{"formula": "HfGa2MgO6", "sg": "R3, No. 146", "xc": "r2SCAN", "bulk modulus [GPa]": 188}
{"formula": "CaSb2S4", "sg": "C2, No. 5", "xc": "r2SCAN+rVV10", "bulk modulus [GPa]": 30}
{"formula": "Ti3O", "sg": "P312, No. 149", "xc": "r2SCAN", "bulk modulus [GPa]": 166}
{"formula": "SnIn2ZnAs4", "sg": "I-42m, No. 121", "xc": "r2SCAN+rVV10", "bulk modulus [GPa]": 62}